DFT results

r2SCAN+D3(BJ) run on W2MoSe4Te2 (P3m1), +0.75% biaxial strain in the (0001) plane finished: energy relative to the unstrained cell = 1.534 meV/atom, mean in-plane stress, positive in tension = 1.502 GPa
PET-OMat-S+D3(BJ) (machine-learned potential) run on NbSeSH (R3m), -3% uniaxial strain along [11-20] finished: energy relative to the unstrained cell = 9.467 meV/atom, uniaxial stress, positive in tension = -6.693 GPa
PET-MAD-S 1.6 (machine-learned potential) run on elpasolite Cs2NaScCl6, (001) plane strained biaxially by +2%, remaining dimensions unchanged finished: energy relative to the unstrained cell = 3.687 meV/atom, mean in-plane stress, positive in tension = 0.948 GPa
r²SCAN run on cubic K2SnCl6, (001) plane strained biaxially by +2%, remaining dimensions unchanged finished: energy relative to the unstrained cell = 1.585 meV/atom, mean in-plane stress, positive in tension = 0.634 GPa
PET-OMat-S (machine-learned potential) run on Ge3Si2C (Cm), (001)-plane biaxial strain: -1% finished: energy relative to the unstrained cell = 2.271 meV/atom, mean in-plane stress, positive in tension = -1.979 GPa
optPBE-vdW run on Cu4ZnHgSn2Se6Te2 (Cm), uniaxially strained by +3% along [010] finished: energy relative to the unstrained cell = 3.449 meV/atom, uniaxial stress, positive in tension = 1.415 GPa
PET-OMat-S (machine-learned potential) run on Zn6SSe2Te3 (Pm), (001)-plane biaxial strain: +3% finished: energy relative to the unstrained cell = 14.41 meV/atom, mean in-plane stress, positive in tension = 2.844 GPa
PET-OMAD-S (machine-learned potential) run on Pd2In3 (P-3m1), (10-10) plane strained biaxially by -3%, remaining dimensions unchanged finished: energy relative to the unstrained cell = 28.92 meV/atom, mean in-plane stress, positive in tension = -8.555 GPa
r²SCAN run on Ga6NP5 (P3m1), (0001)-plane biaxial strain: -0.5% finished: energy relative to the unstrained cell = 0.636 meV/atom, mean in-plane stress, positive in tension = -1.072 GPa
ADP (force field) run on Nb (Im-3m), -3% uniaxial strain along [001], other dimensions held finished: energy relative to the unstrained cell = 12.52 meV/atom, uniaxial stress, positive in tension = -7.711 GPa
rigid-ion Morse (force field) run on Cu2O (Pn-3m), +6.75% shear strain between [110] and [001] finished: energy relative to the unstrained cell = 3.768 meV/atom, shear stress = 1.433 GPa
GFN1-xTB (tight binding) run on InGa4AlN6 (P3), -1% uniaxial strain along [0001] finished: energy relative to the unstrained cell = 0.657 meV/atom, uniaxial stress, positive in tension = -1.650 GPa
r²SCAN run on Cu4BeZnGe2Se6Te2 (Pm), (001)-plane biaxial strain: +0.8% finished: energy relative to the unstrained cell = 1.077 meV/atom, mean in-plane stress, positive in tension = 1.028 GPa
SevenNet-l3i5 (machine-learned potential) run on Ca3Ga3Si2SbO14 (P321), (0001)-plane biaxial strain: -1.5% finished: energy relative to the unstrained cell = 2.997 meV/atom, mean in-plane stress, positive in tension = -2.560 GPa
PET-OMAD-S+D3(BJ) (machine-learned potential) run on S (P2_1/c), (010)-plane biaxial strain: +1% (remark: doubtful: it relaxed to a cell whose proportions differ from the given one's by over 8%) finished: energy relative to the unstrained cell = 0.345 meV/atom, mean in-plane stress, positive in tension = 0.270 GPa
GGA-PBEsol run on In6WO12 (R-3), (11-20) plane strained biaxially by +1.5%, remaining dimensions unchanged (remark: doubtful: two programs disagree under PBEsol) finished: energy relative to the unstrained cell = 5.761 meV/atom
TM run on InPbSb (P6_3mc), (0001)-plane biaxial strain: +1.5% finished: energy relative to the unstrained cell = 2.540 meV/atom, mean in-plane stress, positive in tension = 0.857 GPa
N12 run on ordered SnSe0.25S0.75 (Pm), (010)-plane biaxial strain: -3.6% finished: energy relative to the unstrained cell = 11.35 meV/atom, mean in-plane stress, positive in tension = -2.096 GPa
GFN1-xTB (tight binding) run on Pb7STe6 (C2/m), (001)-plane biaxial strain: +1% finished: energy relative to the unstrained cell = 2.259 meV/atom, mean in-plane stress, positive in tension = 1.253 GPa
GGA-PBEsol run on CdGa4Sb4S (R3m), uniaxially strained by +1.6% along [11-20] finished: energy relative to the unstrained cell = 1.504 meV/atom, uniaxial stress, positive in tension = 1.173 GPa
r²SCAN run on Y6ScInN8 (P2/m), (100)-plane biaxial strain: -1.5% finished: energy relative to the unstrained cell = 7.709 meV/atom, mean in-plane stress, positive in tension = -5.837 GPa
CHGNet 0.3.0 (machine-learned potential) run on NbWFe2Co8 (P-4m2), +2.25% biaxial strain in the (100) plane finished: energy relative to the unstrained cell = 12.09 meV/atom, mean in-plane stress, positive in tension = 6.978 GPa
PET-OMat-S (machine-learned potential) run on Pt2NiCu9 (Cmmm), (001) plane strained biaxially by +4.5%, remaining dimensions unchanged finished: energy relative to the unstrained cell = 47.82 meV/atom, mean in-plane stress, positive in tension = 12.16 GPa
PET-OMat-S (machine-learned potential) run on Sr2CoWO6 (Fm-3m), (001)-plane biaxial strain: +0.8% finished: energy relative to the unstrained cell = 0.947 meV/atom, mean in-plane stress, positive in tension = 1.525 GPa